Relaxed structures from a DFT study of a Ga vacancy near the interface of Al2SiO5 on GaN(0001)

They can include metastable forms and reference structures, such as a clean host or a free molecule. Learned potentials proposed many of the starting structures, and made any amorphous part.

A periodic cell (Al60Ga149H8N150O152Si30, charge +1), relaxed in HSE06:
549
Lattice="11.037 11.47 0 -11.92 11.47 0 0.5053 -0.5656 23.5528" pbc="T T T"
N -10.486 10.139 0.049
N -8.333 12.392 0.032
N 3.145 12.393 0.043
N 0.462 1.663 0.061
N 2.69 3.963 0.093
N -3.412 5.551 0.091
N -1.203 7.847 0.074
N -4.245 8.603 0.071
N 7.238 8.604 0.065
N 0.992 10.136 0.054
N -2.1 10.87 0.091
N 9.378 10.871 0.088
N 0.028 13.132 0.069
N 2.254 15.433 0.1
N -3.843 17.022 0.091
N -1.635 19.319 0.076
Ga 3.634 7.536 0.536
Ga -3.462 12.195 0.501
Ga 8.014 12.193 0.505
Ga -6.537 12.956 0.497
Ga 4.942 12.961 0.504
Ga -4.343 15.2 0.548
Ga 3.195 19.007 0.542
Ga -0.798 3.003 0.644
Ga 1.408 5.296 0.622
Ga -1.609 6.004 0.615
Ga -4.788 6.822 0.638
Ga -5.633 9.834 0.573
Ga 5.847 9.833 0.57
Ga -8.664 10.556 0.597
Ga 2.815 10.554 0.599
Ga -1.231 14.474 0.65
Ga 7.128 15.199 0.554
Ga -7.416 15.98 0.581
Ga 4.066 15.984 0.589
Ga 0.981 16.77 0.636
Ga -2.042 17.477 0.618
Ga -5.223 18.294 0.633
Ga 0.579 8.332 0.66
Ga -2.543 9.081 0.737
Ga -11.814 11.381 0.722
Ga -0.334 11.379 0.725
Ga -9.682 13.657 0.681
Ga 1.803 13.661 0.697
Ga 0.147 19.805 0.663
Ga -2.981 20.553 0.733
N -3.88 3.734 2.522
N -7.86 7.562 2.541
N 3.612 7.561 2.534
N -5.633 9.88 2.541
N 5.844 9.877 2.538
N -3.452 12.157 2.488
N 8.027 12.154 2.489
N -6.524 12.907 2.478
N 4.955 12.91 2.487
N -4.317 15.207 2.517
N -0.792 2.975 2.591
N 1.417 5.297 2.571
N -1.657 6.037 2.574
N -4.758 6.807 2.594
N 0.558 8.331 2.595
N -8.721 10.614 2.56
N 2.755 10.614 2.565
N -11.827 11.374 2.64
N -0.347 11.377 2.644
N -9.633 13.649 2.603
N 1.852 13.659 2.622
N -1.23 14.447 2.598
N -7.415 15.962 2.557
N 4.071 15.965 2.56
N 0.99 16.764 2.588
N -2.089 17.509 2.576
N -5.195 18.278 2.59
N 0.123 19.803 2.597
N -2.974 20.568 2.649
N -2.534 9.098 2.653
Ga -6.083 14.689 3.143
Ga 0.525 1.697 3.248
Ga -2.567 2.463 3.178
Ga 2.728 3.987 3.164
Ga -0.341 4.762 3.209
Ga -3.434 5.52 3.183
Ga -6.534 6.285 3.174
Ga 4.943 6.29 3.153
Ga 1.88 7.057 3.226
Ga -1.206 7.811 3.234
Ga -4.326 8.59 3.21
Ga 7.156 8.594 3.205
Ga -7.4 9.339 3.183
Ga 4.077 9.336 3.177
Ga -10.474 10.117 3.241
Ga 1.002 10.111 3.24
Ga -2.131 10.897 3.228
Ga 9.35 10.896 3.23
Ga -5.206 11.654 3.175
Ga 6.273 11.653 3.175
Ga -8.278 12.391 3.192
Ga 3.203 12.391 3.199
Ga -3.008 13.934 3.174
Ga 5.393 14.693 3.164
Ga 2.312 15.464 3.194
Ga -0.772 16.234 3.211
Ga -3.868 16.992 3.171
Ga 1.446 18.531 3.233
Ga -1.643 19.288 3.231
Ga 0.087 13.169 3.25
N -2.551 2.454 5.136
N 2.705 3.969 5.111
N -3.432 5.517 5.141
N -6.53 6.285 5.135
N 4.948 6.291 5.12
N 6.278 11.642 5.141
N -5.202 11.65 5.145
N -2.996 13.931 5.138
N -6.078 14.689 5.107
N 5.396 14.691 5.125
N -3.858 16.992 5.134
N 0.535 1.687 5.193
N -0.341 4.751 5.153
N 1.87 7.057 5.175
N -1.211 7.824 5.184
N -4.325 8.591 5.167
N 7.156 8.592 5.164
N 4.07 9.342 5.15
N -7.406 9.351 5.153
N -10.485 10.123 5.192
N 0.987 10.116 5.192
N -2.12 10.893 5.176
N 9.363 10.884 5.178
N -8.283 12.396 5.153
N 3.191 12.393 5.162
N 0.096 13.164 5.198
N 2.308 15.452 5.154
N -0.767 16.224 5.158
N 1.433 18.529 5.18
N -1.647 19.301 5.179
Ga 4.47 4.487 5.661
Ga 6.721 6.792 5.734
Ga -4.317 15.212 5.745
Ga 0.092 -0.09 5.832
Ga 2.308 2.193 5.813
Ga -0.786 2.972 5.793
Ga -3.876 3.727 5.762
Ga 1.422 5.264 5.787
Ga -1.661 6.024 5.771
Ga -4.768 6.792 5.762
Ga -7.831 7.564 5.792
Ga 3.636 7.561 5.78
Ga 0.557 8.332 5.826
Ga -2.555 9.098 5.786
Ga 8.926 9.096 5.796
Ga -5.65 9.864 5.795
Ga 5.825 9.86 5.792
Ga -8.72 10.622 5.829
Ga 2.756 10.613 5.818
Ga -0.351 11.379 5.821
Ga -3.442 12.159 5.8
Ga 8.041 12.154 5.798
Ga -6.533 12.92 5.771
Ga 4.953 12.919 5.778
Ga 1.872 13.675 5.804
Ga -1.231 14.447 5.783
Ga 4.076 15.972 5.765
Ga 1 16.737 5.786
Ga -2.084 17.508 5.762
Ga 0.122 19.811 5.818
N 4.417 4.471 7.575
N -0.771 2.97 7.745
N -3.871 3.719 7.716
N 1.422 5.285 7.724
N -1.648 6.025 7.711
N -4.77 6.79 7.718
N 6.718 6.773 7.703
N -7.826 7.557 7.741
N -2.553 9.099 7.743
N 4.942 12.921 7.73
N -6.539 12.955 7.75
N -1.233 14.451 7.74
N -4.325 15.224 7.723
N 4.072 15.969 7.719
N 1.009 16.737 7.735
N -2.055 17.513 7.704
N 2.312 2.161 7.769
N 3.655 7.533 7.764
N 0.573 8.348 7.786
N 8.918 9.079 7.758
N -5.654 9.877 7.761
N 5.809 9.852 7.758
N -8.721 10.62 7.803
N 2.753 10.599 7.79
N -0.366 11.378 7.786
N 11.114 11.366 7.796
N 8.049 12.145 7.75
N -3.44 12.165 7.759
N 1.862 13.666 7.778
N 0.137 19.824 7.772
Ga 4.933 6.183 8.19
Ga -6.158 14.769 8.2
Ga -3.42 5.518 8.297
Ga -1.216 7.81 8.329
Ga -4.322 8.572 8.34
Ga 7.137 8.563 8.348
Ga 6.272 11.653 8.349
Ga -3.813 17.021 8.3
Ga 0.538 1.688 8.414
Ga -2.53 2.465 8.373
Ga 2.706 3.977 8.415
Ga -0.317 4.756 8.376
Ga -6.53 6.268 8.387
Ga 1.888 7.035 8.407
Ga -7.413 9.319 8.423
Ga 4.06 9.301 8.439
Ga -10.495 10.138 8.449
Ga 0.979 10.141 8.444
Ga -2.139 10.87 8.418
Ga 9.344 10.859 8.426
Ga -5.223 11.684 8.365
Ga 3.2 12.387 8.395
Ga 0.077 13.167 8.38
Ga -2.996 13.953 8.362
Ga 5.393 14.708 8.357
Ga 2.324 15.467 8.38
Ga -0.747 16.229 8.35
Ga 1.455 18.52 8.376
Ga -1.632 19.3 8.352
Ga -8.265 12.396 8.467
N 5.585 5.458 10
N -5.984 15.748 9.997
N -3.397 5.522 10.221
N -3.659 17.085 10.237
N -2.512 2.474 10.332
N 2.665 3.959 10.281
N -0.307 4.771 10.325
N -1.216 7.802 10.261
N -4.324 8.53 10.299
N 7.09 8.527 10.294
N -5.218 11.681 10.282
N 6.259 11.668 10.277
N 0.051 13.17 10.347
N -3.002 13.99 10.333
N 5.392 14.721 10.306
N -0.701 16.218 10.306
N 4.503 17.708 10.347
N 1.466 18.513 10.311
N -1.584 19.315 10.293
N 0.52 1.663 10.37
N 1.885 7.062 10.353
N -7.411 9.279 10.395
N 4.038 9.282 10.414
N 0.955 10.19 10.444
N 9.289 10.834 10.413
N -2.19 10.87 10.405
N -8.253 12.327 10.44
N 3.196 12.401 10.371
N 2.324 15.467 10.35
N -10.539 10.153 10.465
Ga 2.345 2.246 10.915
Ga -3.856 3.772 10.854
Ga -1.647 6.022 10.854
Ga -4.75 6.728 10.865
Ga 6.882 6.749 10.939
Ga 0.495 8.338 10.88
Ga -5.603 9.801 10.852
Ga 5.827 9.869 10.922
Ga 4.97 12.934 10.935
Ga 1.838 13.686 10.874
Ga -4.188 15.39 10.903
Ga -1.955 17.55 10.877
Ga 0.159 19.787 10.929
Ga -0.742 3.004 10.966
Ga 1.516 5.239 10.979
Ga -2.566 9.016 10.988
Ga 8.903 9.008 10.992
Ga -0.45 11.418 11.032
Ga 11.027 11.416 11.05
Ga -3.499 12.206 10.961
Ga 7.994 12.181 10.959
Ga -1.209 14.486 10.974
Ga 4.08 15.956 11.04
Ga 1.033 16.758 10.96
Ga -8.757 10.537 11.07
Ga 2.767 10.656 11.092
Ga 3.206 18.959 11.099
Ga 3.262 7.847 11.424
Ga -6.62 12.234 11.473
H -2.449 8.616 12.464
O -5.576 10.589 12.531
H -3.002 20.017 12.457
O -4.636 6.368 12.647
O 0.934 8.311 12.649
O 5.966 10.306 12.635
O -3.891 3.821 12.702
O -1.689 5.691 12.709
O 1.785 13.57 12.732
O -4.309 15.361 12.715
O -2.082 17.172 12.717
O -5.071 17.896 12.709
O 0.562 19.665 12.733
O 2.214 2.087 12.767
O -8.14 10.683 12.824
O 7.884 12.548 12.824
O -3.593 12.617 12.824
O 5.012 13.29 12.791
O -6.456 13.412 12.837
O -0.405 0.385 12.902
O -0.385 3.169 12.885
O 1.204 5.464 12.892
O 3.241 10.355 12.851
O -0.847 11.869 12.883
O -0.813 14.64 12.88
O 3.717 15.626 12.914
O 0.763 16.927 12.858
O 3.136 18.544 12.882
O 3.541 7.156 13.027
O 4.015 4.166 13.18
Al 6.668 13.733 13.416
Al -4.791 13.819 13.443
Al 0.607 1.79 13.518
Al -0.335 4.844 13.481
Al -3.289 5.43 13.507
Al 0.175 13.255 13.51
Al -0.752 16.307 13.503
Al -3.676 16.96 13.542
Al 3.42 13.704 13.594
Al -8.114 13.891 13.669
Al 1.728 18.127 13.788
Al 2.232 6.472 13.947
O -3.379 10.129 13.878
Al -2.43 11.695 13.855
Al 9.06 11.675 13.876
O 8.154 10.101 13.972
Si -5.057 10.152 14.002
Si 0.551 8.787 14.131
Si 6.473 10.08 14.109
Al -5.154 7.057 14.208
Si 0.147 20.314 14.155
Al 6.377 7.052 14.334
O -5.598 8.689 14.336
O -0.99 8.866 14.423
O -10.08 10.218 14.377
Si 2.863 10.753 14.364
Si -8.59 10.908 14.362
Si 3.834 16.229 14.445
O -1.395 20.401 14.413
O 1.344 10.145 14.488
Si 4.334 4.728 14.636
O -3.398 7.081 14.589
O 3.014 12.324 14.575
O -3.751 18.532 14.618
O 5.985 8.659 14.669
O -8.442 12.463 14.673
Al -2.658 8.668 14.769
Al 8.875 8.669 14.83
O 5.101 17.096 14.82
O -2.745 4.517 14.904
O 5.602 5.631 14.934
O -3.128 15.969 14.886
O 1.132 7.48 15.006
O -5.441 11.181 15.142
O -4.795 13.898 15.117
O 6.669 13.891 15.084
O 3.646 14.711 15.13
O 2.509 16.977 15.101
O 0.729 19.028 15.057
O 0.778 1.725 15.193
O 6.07 11.2 15.164
O 0.349 13.201 15.18
O -0.288 5.235 15.267
O 3.003 5.5 15.288
O -0.702 16.736 15.273
O -2.216 12.253 15.433
O -7.725 14.718 15.374
O 9.256 12.253 15.451
O -7.907 10.337 15.803
O 3.579 10.283 15.826
Si -1.711 4.763 16.039
Si -2.124 16.243 16.046
O -2.912 9.335 16.307
Al 0.101 6.758 16.428
O 8.64 9.282 16.389
Al -0.319 18.248 16.423
Al 1.113 0.899 16.606
Al 5.195 11.095 16.644
Al 0.674 12.352 16.583
Si -5.223 13.922 16.617
Si 6.256 13.917 16.584
Al -6.277 11.088 16.654
O -10.678 10.628 16.844
O 4.892 12.996 16.838
Al 3.245 13.892 16.765
O -1.389 3.388 16.885
O 0.809 10.639 16.898
O -6.541 12.949 16.92
Al -8.192 13.843 16.882
O -1.79 14.859 16.867
O -1.765 6.125 16.961
Al -2.398 12.833 16.996
Al 9.056 12.82 17.012
O 1.326 15.002 16.995
Al 2.339 16.527 16.976
O -2.204 17.594 16.968
O 1.723 3.514 17.058
Al 2.753 5.004 17.101
O 6.173 15.363 17.236
O -0.305 8.21 17.307
O 2.302 12.482 17.285
O -5.362 15.363 17.267
O -0.751 19.672 17.327
Al -8.801 10.645 17.369
Al 2.68 10.652 17.375
O -9.192 12.459 17.358
O 1.031 17.679 17.419
O 1.448 6.207 17.455
O 7.349 13.088 17.54
O -4.089 13.126 17.552
O -4.767 6.782 17.746
O -4.932 10.151 17.747
Al -0.202 14.734 17.735
O 3.582 15.378 17.745
O 3.455 18.091 17.705
Al 0.189 3.258 17.764
O 3.888 6.581 17.775
O 6.714 6.782 17.769
Si -3.316 9.726 17.765
Si 8.162 9.71 17.814
O 6.549 10.132 17.759
O -0.176 1.403 17.895
O 3.965 3.842 17.93
Si 0.412 9.448 17.942
O -0.595 12.878 17.88
Si -0.033 20.93 17.921
Al -3.043 6.737 18.215
O -9.448 9.065 18.155
O 2.036 9.063 18.176
O -7.252 10.767 18.196
O 4.232 10.805 18.201
O -2.523 11.201 18.19
O 8.936 11.197 18.225
Al -3.481 18.205 18.238
Si -6.154 6.899 18.537
Al 2.412 7.34 18.478
Al 1.979 18.813 18.457
Si 5.329 6.895 18.567
Al 5.132 15.56 18.609
O -2.987 8.462 18.721
Al -6.362 15.547 18.672
O 8.475 8.451 18.789
O -0.186 4.113 19.225
Al -6.017 10.06 19.216
Al 5.458 10.067 19.219
O -0.229 10.189 19.19
Al -1.155 11.618 19.245
O -0.598 15.581 19.194
O -0.654 21.682 19.171
O -2.664 5.325 19.278
O -6.491 8.307 19.282
O 4.98 8.312 19.296
Al 10.316 11.623 19.253
O -3.079 16.786 19.282
Al -4.36 13.194 19.412
Al 7.089 13.196 19.4
O -2.334 2.557 19.484
O -2.746 14.024 19.502
O 5.411 5.592 19.6
O 5.747 14.283 19.649
O 4.94 17.059 19.562
Si -1.749 4.104 19.7
O -5.7 14.274 19.68
Si -2.151 15.571 19.692
O -4.806 11.537 19.966
O 6.661 11.539 19.97
O 2.059 6.981 20.082
O 1.631 18.438 20.056
O -0.798 0.904 20.901
O -1.227 12.368 20.898
O -6.127 10.027 21.081
O 5.35 10.028 21.086
O 1.412 2.573 21.315
O -1.392 3.823 21.324
O 2.316 4.734 21.319
O -2.097 7.318 21.311
O -10.185 11.098 21.311
O 1.299 11.094 21.313
O 0.977 14.04 21.326
O -1.791 15.298 21.318
O 1.885 16.198 21.323
O -2.527 18.776 21.318
O -5.129 7.493 21.369
O 6.356 7.495 21.374
O -8.553 9.047 21.377
O 2.929 9.046 21.386
O -3.445 9.837 21.353
O 8.036 9.845 21.356
O -4.253 13.421 21.37
O 7.203 13.429 21.357
O -7.309 14.109 21.43
O 4.161 14.077 21.428
Al -2.057 2.14 21.539
Al -5.818 5.874 21.524
Al 5.676 5.871 21.534
O 0.265 6.026 21.481
Si 2.422 6.36 21.514
O 4.055 6.68 21.52
Al -6.872 8.44 21.543
Al 4.611 8.439 21.54
O 0.229 8.65 21.473
Si -4.72 10.795 21.483
Si 6.755 10.797 21.486
Al -2.476 13.614 21.535
Si -5.672 14.399 21.535
Si 5.788 14.398 21.527
O -5.213 15.941 21.53
O 6.238 15.941 21.512
O -0.138 17.507 21.491
Si 1.967 17.829 21.504
O 3.604 18.153 21.514
O -0.211 20.123 21.464
Al 0.445 4.237 21.568
Al 0.027 15.707 21.592
Al -3.557 8.131 21.734
Al 7.932 8.134 21.723
Al 0.826 0.995 21.76
Al 3.043 3.215 21.797
Si -9.961 9.595 21.827
Si 1.518 9.59 21.831
Al 0.392 12.46 21.765
Al 2.607 14.678 21.808
Si -0.612 7.319 21.87
Si -1.041 18.792 21.873
H -2.945 4.996 22.625
H -1.588 10.222 22.628
H 9.885 10.226 22.624
H -7.877 11.822 22.566
H 3.599 11.829 22.578
H -3.378 16.469 22.626
N -4.74 11.121 23.259
N 6.736 11.123 23.262
N -2.019 1.927 23.436
N 2.31 6.525 23.377
N -2.448 13.4 23.435
N -5.604 14.154 23.432
N 5.869 14.158 23.43
N 1.874 17.995 23.381
N 0.205 4.169 23.515
N -6.008 5.715 23.544
N 5.474 5.714 23.548
N -6.85 8.742 23.507
N 4.63 8.74 23.508
N -0.224 15.643 23.53
